{"formula": "NbH", "sg": "I4/mmm", "case": "Ta substituting for Nb, 1 in 16", "xc": "optB88-vdW", "remark": "doubtful: the cells may differ in a second way, such as a distortion that only some of them made, so their differences needn't come from the stated change", "D(E) averaged from about 0.4 eV below to about 0.4 eV above EF [states/eV per atom]": 0.481}
{"formula": "Sn2GeSi", "sg": "P3m1", "xc": "r2SCAN meta-GGA", "D(E) averaged from about 0.4 eV below to about 0.4 eV above EF [states/eV per atom]": 0.124}
{"formula": "MoNbSe₄", "sg": "#187", "xc": "vdW-DF", "D(E) averaged from about 0.4 eV below to about 0.4 eV above EF [states/eV per atom]": 0.415}
{"formula": "TaW₃S₈", "sg": "#25", "case": "bismuth at the tungsten position (site 3 of 3), 1/6 substitution", "xc": "rev-vdW-DF2", "D(E) averaged from about 0.4 eV below to about 0.4 eV above EF [states/eV per atom]": 0.386}
{"formula": "Hf₂Ti₂NbN₅", "sg": "#8", "xc": "GGA-PBE", "D(E) averaged from about 0.4 eV below to about 0.4 eV above EF [states/eV per atom]": 0.370}
{"formula": "Zr₂TiN₃", "sg": "#10", "case": "niobium at the zirconium position (site 2 of 3), with 25% niobium", "xc": "WC", "D(E) averaged from about 0.4 eV below to about 0.4 eV above EF [states/eV per atom]": 0.406}
{"formula": "FePtNi₆", "sg": "#123", "xc": "GGA-PBEsol", "D(E) averaged from about 0.4 eV below to about 0.4 eV above EF [states/eV per atom]": 1.229, "spin polarisation near the Fermi level [%]": -46.06, "max. atomic spin moment ms [Bohr magnetons]": 2.796}
{"formula": "NbWSe₂Te₂", "sg": "#156", "case": "arsenic at the selenium position (next to 3 Nb), with 25% arsenic", "xc": "r2SCAN meta-GGA", "remark": "doubtful: the average over energy may be far from the value at the Fermi level itself, and can even change the other way", "D(E) averaged from about 0.4 eV below to about 0.4 eV above EF [states/eV per atom]": 0.427}
{"formula": "MnTe", "sg": "P-3m1", "case": "neutral Te vacancy, 36-atom cell", "xc": "GGA-PBEsol", "D(E) averaged from about 0.4 eV below to about 0.4 eV above EF [states/eV per atom]": 0.522, "net spin magnetisation per cell [Bohr magnetons]": 0.088, "max. atomic spin moment ms [Bohr magnetons]": 3.832}
{"formula": "ZrN", "sg": "#71", "xc": "vdW-DF2", "D(E) averaged from about 0.4 eV below to about 0.4 eV above EF [states/eV per atom]": 0.331}
{"formula": "NbMoS₄", "sg": "#187", "case": "bismuth at the molybdenum position, 1/4 substitution", "xc": "optB88-vdW", "remark": "doubtful", "D(E) averaged from about 0.4 eV below to about 0.4 eV above EF [states/eV per atom]": 0.517}
{"formula": "Fe3Co2Ni", "sg": "P4/mmm", "case": "neutral Co-on-Ni antisite, 24-atom cell", "xc": "optB88-vdW", "D(E) averaged from about 0.4 eV below to about 0.4 eV above EF [states/eV per atom]": 1.006, "spin polarisation near the Fermi level [%]": -69.37, "net spin magnetisation per cell [Bohr magnetons]": 49.84, "max. atomic spin moment ms [Bohr magnetons]": 2.739}
{"formula": "BaCaAu₂Si₂", "sg": "#25", "case": "neutral nitrogen interstitial, 24-atom simulation cell", "xc": "GGA-PBEsol", "D(E) averaged from about 0.4 eV below to about 0.4 eV above EF [states/eV per atom]": 0.497}
{"formula": "ReMoO₆", "sg": "#99", "xc": "RPBE", "D(E) averaged from about 0.4 eV below to about 0.4 eV above EF [states/eV per atom]": 0.163}
{"formula": "Au₅Sn", "sg": "#155", "case": "neutral gold vacancy (next to 10 Au and 2 Sn), 24-atom simulation cell", "xc": "GGA-PBEsol", "remark": "doubtful: the k-mesh, or the interpolation on it, may be too coarse", "D(E) averaged from about 0.4 eV below to about 0.4 eV above EF [states/eV per atom]": 0.310}
{"formula": "InAl₂N₂P", "sg": "#156", "case": "neutral phosphorus antisite on the nitrogen site (next to 1 Al), 24-atom simulation cell", "xc": "r2SCAN meta-GGA", "D(E) averaged from about 0.4 eV below to about 0.4 eV above EF [states/eV per atom]": 0.049}
{"formula": "MnFe2Ni5", "sg": "Cmmm", "xc": "GGA-PBEsol", "D(E) averaged from about 0.4 eV below to about 0.4 eV above EF [states/eV per atom]": 1.019, "spin polarisation near the Fermi level [%]": -19.28, "Hill shear modulus [GPa]": 98.18, "Hill Young's modulus EH [GPa]": 252.4, "max. atomic spin moment ms [Bohr magnetons]": 2.765, "Hill-averaged Poisson ratio": 0.286}
{"formula": "TaMo₂N₃", "sg": "#25", "case": "niobium at the tantalum position, with 25% niobium", "xc": "GGA-PBEsol", "D(E) averaged from about 0.4 eV below to about 0.4 eV above EF [states/eV per atom]": 0.443}
{"formula": "Nb₂CN", "sg": "#44", "case": "sulfur at the nitrogen position, 1/8 substitution", "xc": "r2SCAN meta-GGA", "D(E) averaged from about 0.4 eV below to about 0.4 eV above EF [states/eV per atom]": 0.459}
{"formula": "CoCuAl₂", "sg": "#123", "case": "neutral copper antisite on the cobalt site, 32-atom simulation cell", "xc": "GGA-PBEsol", "D(E) averaged from about 0.4 eV below to about 0.4 eV above EF [states/eV per atom]": 0.387, "max. atomic spin moment ms [Bohr magnetons]": 0.003}
{"formula": "2H-TaS₂", "case": "nitrogen at the sulfur position, 1/16 substitution", "xc": "optB88-vdW", "remark": "doubtful", "D(E) averaged from about 0.4 eV below to about 0.4 eV above EF [states/eV per atom]": 0.622}
{"formula": "LaY₃Se₄", "sg": "#221", "case": "strontium at the lanthanum position, 1/4 substitution", "xc": "r2SCAN meta-GGA", "D(E) averaged from about 0.4 eV below to about 0.4 eV above EF [states/eV per atom]": 0.501}
{"formula": "Se", "sg": "Pm-3m", "xc": "rev-vdW-DF2", "D(E) averaged from about 0.4 eV below to about 0.4 eV above EF [states/eV per atom]": 0.540}
{"formula": "Zr₂NbN₃", "sg": "#164", "case": "carbon at the nitrogen position (next to 6 Zr), 1/12 substitution", "xc": "GGA-PBE", "D(E) averaged from about 0.4 eV below to about 0.4 eV above EF [states/eV per atom]": 0.342}
{"formula": "SrN₂", "sg": "#139", "case": "neutral strontium vacancy, 24-atom simulation cell", "xc": "GGA-PBE", "D(E) averaged from about 0.4 eV below to about 0.4 eV above EF [states/eV per atom]": 0.532}
{"formula": "L12 Au₃Li", "case": "palladium at the lithium position, with 25% palladium", "xc": "GGA-PBEsol", "D(E) averaged from about 0.4 eV below to about 0.4 eV above EF [states/eV per atom]": 0.282}
{"formula": "PtSeTe", "sg": "#156", "case": "neutral tellurium antisite on the platinum site, 27-atom simulation cell", "xc": "AM05", "D(E) averaged from about 0.4 eV below to about 0.4 eV above EF [states/eV per atom]": 0.382}
{"formula": "Pd", "case": "neutral oxygen interstitial, 27-atom simulation cell", "xc": "vdW-DF-cx", "remark": "doubtful", "D(E) averaged from about 0.4 eV below to about 0.4 eV above EF [states/eV per atom]": 1.480}
{"formula": "CrSe", "sg": "#194", "case": "(112̄0)-oriented surface, slab thickness = 5.5 Å", "xc": "GGA-PBE", "remark": "not the ground state", "D(E) averaged from about 0.4 eV below to about 0.4 eV above EF [states/eV per atom]": 0.536, "spin polarisation near the Fermi level [%]": 29.92, "max. atomic spin moment ms [Bohr magnetons]": 4.029}
{"formula": "Mg₂Sc", "sg": "#194", "case": "aluminum at the magnesium position, with 25% aluminum", "xc": "r2SCAN meta-GGA", "D(E) averaged from about 0.4 eV below to about 0.4 eV above EF [states/eV per atom]": 0.869}
{"formula": "C49 TiSi₂", "sg": "#63", "case": "tungsten at the titanium position, with 25% tungsten", "xc": "PW91", "D(E) averaged from about 0.4 eV below to about 0.4 eV above EF [states/eV per atom]": 0.398}
{"formula": "Ta2WMoC4", "sg": "Amm2", "xc": "GGA-PBEsol", "D(E) averaged from about 0.4 eV below to about 0.4 eV above EF [states/eV per atom]": 0.529}